Simulation summary

compound & space group & case & functional & DOS within ~0.4 eV of E$_F$ [states/eV per atom] & E(ε) − E(0) [meV per atom] & uniaxial stress σ (positive in tension) [GPa] \\
\hline
Nb5B6 & Cmmm & +1% uniaxial strain along [010] & r²SCAN & 0.280 & 1.607 & 4.773 \\